Os₂P₂NCl (space group Pc), (010) face, film thickness 11.2 Å by DFT-LDA => E_surf 0.61 J/m²
alpha-cristobalite silicon(IV) oxide, (100) face, film thickness 12.7 Å by non-SCC DFTB (tight binding) => E_surf 1.11 J/m² [measured: SiO2 (amorphous, fused silica): mean surface energy = 0.3 J/m² (approximate, solid-vapour)]
strontium cobalt arsenide (SrCo₂As₂) (space group I4/mmm), (101) face, film thickness 11.1 Å by DFT (PBEsol) => E_surf 1.08 J/m²
chalcopyrite CuAlS2 (space group I-42d), (110) surface, 9.4 Å film by DFT (PBE) => E_surf 0.49 J/m²